Computed values

Compound; Space group; Case; Functional; Result
AuO2F6; P-1; at 8 GPa; LDA; density of states within about 0.2 eV of the Fermi energy 0.740 states/eV per atom
intermetallic Mo3Fe3Al2; R-3m; -; PBEsol; "crystallographic density D_x 8.117 g/cc; ⟨d_NN⟩ 2.484 angstrom; lattice parameter a 4.190 angstrom; cell length c 20.56 angstrom; average distance from the Al site to its 14 nearest neighbors 2.742 angstrom"
manganese iron telluride (Mn2FeTe3); R-3c; -; PBEsol; V/N 19 Å3/atom
lead magnesium iron hydride (PbMgFeH6); F-43m; at 8 gigapascals; HSEsol; calculated band gap 2.1 eV